Simulation summary

At the r2SCAN level, Mn₄Cu₃Sn (space group R-3m) shows a mass density of 7.63 g/cm^3, an energy above the lowest-energy combination of other phases of 163 meV atom⁻¹, an E_coh per atom of 3.42 eV atom⁻¹ and a DOS at the Fermi level of 0.57 per eV per atom.
According to r2SCAN, DyCrGeO5 (space group C2/c) (remark: 4f moments left out) has a largest atomic magnetic moment of 2.30 μ_B, a magnetization of 0.00 T and a FM stabilisation energy against the most favourable competing order of -16 meV per magnetic atom.